ordered Cd0.5Hg0.5Se0.75S0.25 (#6) by DFT (LDA) → mean atomic volume 26.3 Å^3/atom
H5InK2 (#123) by PET-OMAD-S (machine-learned potential) → isotropic shear modulus μ (Hill approximation) 10.06 GPa, VRH-averaged elastic modulus E 25.01 GPa, C11 29.52 GPa, C12 3.28 GPa, C13 7.89 GPa, C33 58.02 GPa
B2O6PbZr (#148), at a pressure of 12 GPa by DFT-HSE06 → mean atomic volume 11.3 Å^3/atom
CeCuPO (R-3m) by MACE-MPA-0 (machine-learned potential) → minimum optical phonon frequency ω_min at the Γ point (imaginary modes negative) 79.54 cm-1
Cl6IrMgRb (#149) by SCAN+rVV10 → calculated direct gap Eg,dir 2.764 eV
PbSSeZn (#186) by B3PW91 → calculated band-gap energy 2.28 eV
La3PbRu (#221), in the unit cell of La3RuSn by DFT-PBEsol → VRH Poisson's ratio 0.299, longitudinal sound velocity vl (polycrystalline) 3.534 km/s, speed of sound (shear waves, polycrystal) 1.891 km/s, Debye temperature ΘD from the average sound velocity 200.4 K
WTiSi2 (Pmn21), -1.2% biaxial strain in the (010) plane by PET-MAD-S 1.6 (machine-learned potential) (remark: doubtful: it relaxed to a cell whose proportions differ from the given one's by over 8%) → mean atomic volume 14.1 Å^3/atom
Li3Pd2PtSi3Y3 (#9) by SOGGA11 → effective mass of electrons 0.52 m_e
Co3Rh5 (#123) by DFT (LDA) → total magnetic moment per atom 0.56 Bohr magnetons per atom
Au3AsS4 (Pmn21) by PET-MAD-S 1.6 (machine-learned potential) → minimum optical phonon frequency ω_min at the Γ point (imaginary modes negative) 10.44 cm-1
Au3Ca2In2Pd (#156), at a pressure of 1 GPa by PBEsol+SOC → mean atomic volume 20.8 Å^3/atom